First-principles data

Se₃Sn₃Te in P2₁/m; LDA; density of states within about 0.4 eV of the Fermi level: 0.375 states/eV per atom
Cl₆NbRb (112̄0) surface in R3̄, 9.4-Å-thick slab; HSE06; electron affinity: 4.86 eV
Fe₈Ga (110) surface in I4/mmm, 17.9-Å-thick slab; BEEF-vdW; magnetic moment: 2.17 μB/atom
AsAuSr (112̄0) surface in P6₃/mmc, 4.5-Å-thick slab; r2SCAN; electron affinity: 2.90 eV
Au₂Hf₂In in P4₂/mnm, Tl dopant on an In site (TlIn), 1 of 8 replaced; PBEsol; density of states within about 0.4 eV of the Fermi level: 0.545 states/eV per atom
Ge₂S₄SeSn₄Te in Cm; r2SCAN; mean distance from Ge to its 6 nearest neighbours: 2.890 Å
Hf₃SSeTe₄ in P3m1, neutral Hf vacancy defect (VHf) (next to 3 S), 36 atoms per supercell; r2SCAN+D3(BJ) (remark: doubtful: the cell, or its vacuum, may be too small for this result); density of states within about 0.4 eV of the Fermi level: 0.177 states/eV per atom
S₅SeSn₃ in P31m, two-dimensional crystal, 2 layers thick; LDA; electron effective mass: 0.35 m_e
Fe₄Si₄Y₃ in I4̄3m; WC; density of states within about 0.4 eV of the Fermi level: 0.876 states/eV per atom
InLi₂ScTe₄ in Fdd2; r2SCAN; formation energy: -0.99 eV/atom
AlLa₅Zn₄ in P4/mmm; r2SCAN; volume: 26.7 Å³/atom
FeGaRhZr (110) surface in F4̄3m, 4.3-Å-thick slab; r2SCAN; surface energy: 1.59 J/m2
GeO₈TiZr₂ in C222, neutral Zr vacancy defect (VZr), 48 atoms per supercell; HSE06; computed widest gap near the Fermi level: 1.644 eV; computed gap between filled and empty levels: 1.294 eV; net spin moment of the cell: 4 μB; largest spin moment on one atom: 0.662 μB
Sc15BiTe4Se4 in P1; r2SCAN; density of states within about 0.4 eV of the Fermi level: 0.852 states/eV per atom
MnIr3Al2 in P4/mmm; PBEsol; density of states within about 0.4 eV of the Fermi level: 0.417 states/eV per atom; largest spin moment on one atom: 3.393 μB
BiScTe₃, neutral Sc vacancy defect (VSc) in a sheet, 35 atoms per supercell; r2SCAN (remark: doubtful); ionization potential: 6.01 eV
MoTi₄ (100) surface in I4/m, 7.2-Å-thick slab; HISS (remark: doubtful: it includes the strain energy of another functional's geometry); surface energy: 2.68 J/m2
Ag2AsSe3 in Imm2, (010) surface, 18.0 Å film; r2SCAN; surface energy: 0.24 J/m2
Se₄SnTi in C2/m, two-dimensional crystal, 4 layers thick; LDA; computed band gap: 0.00 eV
In2Al3P4Sb in R3m; PBEsol; volume: 24.0 Å³/atom
Cd₂O₄Sn in Pbam; vdW-DF3-opt2; computed widest gap near the Fermi level: 0.503 eV; computed gap between filled and empty levels: 0.503 eV
Ta6FeRu in C2/m; r2SCAN; mean distance from Fe to its 8 nearest neighbours: 2.748 Å
AgAuBaMg in R3m; r2SCAN+SOC; density of states within about 0.4 eV of the Fermi level: 0.466 states/eV per atom
BaBi₂Mn₂ (101) surface in I4/mmm, 12.9-Å-thick slab; PBEsol+DMFT (remark: not the ground state); largest lasting moment of a d shell in the paramagnet: 3.552 μB; largest instantaneous moment of a d shell: 3.688 μB
MnFe3Zn2Al2 in Fmmm; PET-OMat-S (machine-learned potential) (remark: doubtful: it relaxed to a cell whose proportions differ from the given one's by over 8%); transverse speed of sound in a polycrystal: 2.954 km/s; elastic Debye temperature: 419.4 K
BaCl₂H in P2/m; PBEsol; formation energy: -1.98 eV/atom
FePd₃Pt in Cm; PBEsol; computed band gap: 0.00 eV
NaO₄Pt₃ in Pm3̄n, N dopant on an O site (NO), 1 of 16 replaced; HSE06 (remark: doubtful: it includes the strain energy of another functional's geometry); substitution energy: 2.97 eV
M-type O₄TaY, Al dopant on a Ta site (AlTa), 1 of 4 replaced; r2SCAN; lattice constant a: 6.992 Å; lattice constant b: 10.95 Å; lattice constant c: 5.051 Å; mean distance from the doped site to its 4 nearest neighbours: 1.816 Å; change in volume per atom: -0.903 %
MoNiRu₂ (100) surface in Imm2, 8.1-Å-thick slab; HSE06; computed band gap: 0.00 eV
CuGa₄Y₅ (101) surface in P4/mmm, 13.7-Å-thick slab; r2SCAN; density of states within about 0.2 eV of the Fermi level: 0.641 states/eV per atom
AsClTe in P6₃mc, two-dimensional crystal, 1L; r2SCAN+D3(BJ); cleavage energy: 0.39 J/m2